Simulation summary

Formula, Symmetry, Case, Functional, Remark, Result
cubic rhodium monosilicide, P2_13, Rh vacancy, DFT-PBEsol, the same calculation in r2SCAN missed its lab check on diffusion in compounds, "migration barrier 2.87 eV; diffusion activation energy Q, E_f + E_m, stoichiometric composition at 300 °C 4.18 eV"
clean monoclinic WO3(001), -, "ordered monolayer of the carboxylic acid C12H24O2 (R-COOH → RCOO* + H*, R = undecyl, H* on a surface anion)", r2SCAN+rVV10 on rev-vdW-DF2 geometries, "this kind of calculation missed its lab check; at one density or more, protons moved, so the layer isn't quite the equation's product", "surface coverage giving the lowest energy per molecule, out of 1.84 and 3.69 3.69 molecules/nm²"
"TiN(111) slab capped by a complete O plane in place of the next N plane, with one O–H bond per three capping O atoms", -, "surface O atom (bonded to 3 Ti, and to Ga of the adsorbate; level with the adsorbate-free surface's top heavy atom) beside intact adsorbed GaMe3, coverage 1.08 × 10¹⁴ cm⁻²", RPBE ΔSCF on r2SCAN+rVV10 geometries, "its lab check passed, but had no case like this; an idealized termination", oxygen 1s electron binding energy below the Fermi level after calibration against a single experimental peak 530.47 eV
gas-phase reaction Ti(NEtMe)4 + H2S → Ti(NEtMe)3(SH) + HNEtMe, -, -, r2SCAN-D4//PBE0-D3(BJ), not checked against measurements, 298 K reaction enthalpy -46.0 kJ/mol
m-phase HfO2 (P21/c) containing scandium at 3.12% and tantalum at 3.12% of all cations, -, "stress-free, Hf30ScTaO64 SQS supercell, one configuration", DFT (LDA), -, "mean static relative permittivity at constant strain 17.7; lowest eigenvalue of the clamped static dielectric tensor 14.4; median principal value of the static relative permittivity tensor, constant strain 18.4; greatest principal value of the static relative permittivity tensor at zero strain change 20.4"
tetragonal Sr5Sn3, I4/mcm, geometry optimized at the r²SCAN level, DFT-HSE06, "the structure isn't fully relaxed; its Fermi surface is small, so slight doping could change this greatly", G/A (ballistic) across (001) 0.0127 ×10¹⁵ S/m²; G/A (ballistic) across (100) 0.0103 ×10¹⁵ S/m²; G/A (ballistic) across (110) 0.0106 ×10¹⁵ S/m²; G/A (ballistic) across (101) 0.0110 ×10¹⁵ S/m²; G/A (ballistic) across (111) 0.0109 ×10¹⁵ S/m²
Au3Cd, Pm-3m, "(111) top surface, current along [10-1], single crystal with fully diffuse surfaces", r2SCAN + a Boltzmann size-effect model, not checked against measurements; its bulk resistivity comes from a calculation that missed its lab check, "295 K resistivity of a square nanowire, 5 nm × 5 nm cross-section 22.3 μΩ-cm; 295 K resistivity of a square nanowire, 10 nm × 10 nm cross-section 14.3 μΩ-cm; 295 K resistivity of a square nanowire, 20 nm × 20 nm cross-section 10.2 μΩ-cm"
alpha-Al2O3, R-3c, "interstitial Ti, with the pure elements as reservoirs", r2SCAN with HSE06 band edges, a lower state may be missing; the guest may have taken a host atom's site; an unsure finite-size correction; not checked against measurements, formation energy for E_F in the middle of the band gap 4.01 eV; ground-state defect charge for E_F − E_V = E_g/2 3 e
amorphous In-Zn oxide (In:Zn = 1:1), -, "O atom (bonded to 1 In and 2 Zn at 1.91 to 2.03 Å), defect-free, quenched sample 2", r2SCAN with semicore states, such values missed their lab check; a learned potential made the glass, nuclear quadrupole coupling constant C_Q of ¹⁷O 4.42 MHz
"InP(100)-(2×2), ending in P dimers with one H each", -, "band of the P-H stretch of PH bonded to two In and P (4 modes per cell), cell area 1.4 nm²", DFT-PBEsol, not checked against measurements, per-cell infrared absorption intensity for light polarized normal to the surface 8.8 km/mol
gaseous Ir(acac)(C4H6), -, name: (acetylacetonato)(butadiene)iridium, binary-encounter-Bethe (BEB) theory on Hartree-Fock orbitals with an ωB97M-V threshold, not checked against measurements; Hartree-Fock's electronic state may differ from DFT's, total electron-impact ionization cross section Q_ion(50 eV) 27.9 Å²; total electron-impact ionization cross section Q_ion(70 eV) 29.8 Å²; total electron-impact ionization cross section Q_ion(100 eV) 29.4 Å²; total electron-impact ionization cross section Q_ion(200 eV) 23.8 Å²; total electron-impact ionization cross section Q_ion(500 eV) 14.2 Å²; total electron-impact ionization cross section Q_ion(1000 eV) 8.64 Å²
amorphous form of In2O3, -, "O atom (bonded to 4 In; 3.81 Å from the defect) at an O vacancy (charge +2; the missing O was bonded to 3 In; nearest metals In at 2.1 Å, In at 2.1 Å, In at 2.3 Å, In at 3.5 Å and In at 3.6 Å)", HSE06 on r2SCAN geometries, such values missed their lab check; a learned potential made the glass; includes a lasting rearrangement of the glass, nuclear quadrupole coupling constant C_Q of ¹⁷O 2.31 MHz
4H-carborundum, P6_3mc, "substitutional Ba on the C site, Wyckoff 2b site, 4-fold coordinated by Si, mean neighbour distance 1.88 Å", DD-RSH-CAM, -, "shortest Ba–Si separation, defect charge +5 2.70 angstrom; Ba off-site displacement, q = +5 0.03 angstrom; shortest Ba–Si separation, defect charge +4 2.69 angstrom; Ba off-site displacement, q = +4 0.12 angstrom; shortest Ba–Si separation, defect charge +3 2.72 angstrom; Ba off-site displacement, q = +3 0.05 angstrom"
gaseous MnO(OH)⁺, -, "quartet, cation of: hydroxooxomanganese", ωB97X-D3(BJ), -, minimum center–ligand bond length r(Mn–O) 1.620 angstrom; longest center-to-ligand Mn–O distance 1.691 angstrom; bond angle ∠(O–Mn–O) 119 deg
splitting of the silicon–hydrogen bond of Si(GeH3)2(OH)–H (a cluster mimicking SiGe) by HF dissolved in water, -, "with 3 extra explicit water molecules and 1 M etchant, via an associative route", ωB97M-V/C-PCM//B3LYP-D4, this method missed its lab check, "relative Gibbs energy of the pre-reactive complex (25 °C, separated reactants as zero) 25.8 kJ/mol; ΔG(separated reactants → TS1) for Si-F formation with 2 H transfers at 25 °C 61.6 kJ/mol; G_rel of the intermediate (adduct, 25 °C, separated reactants as reference) 67.1 kJ/mol; Gibbs free energy of TS2 (Si–H bond cleavage with H transfer) relative to the separated reactants at 25 °C 74.6 kJ/mol; product-complex free energy at 25 °C, referenced to the free reactants -69.7 kJ/mol"
alpha-quartz silicon dioxide, P3_221, "Ga-Al pair (Ga_Si–Al_Si), charge -1, C1 symmetry, atom: the defect's Al, with 4 O as neighbours", RPBE at r2SCAN's lattice, -, Einstein frequency along the stiffest axis (all other atoms fixed) 576 cm^-1